First-principles data

When orthorhombic GaN₄SbZn₂ (Pna2₁) is calculated with r²SCAN+rVV10, the formation energy is -0.22 eV per atom.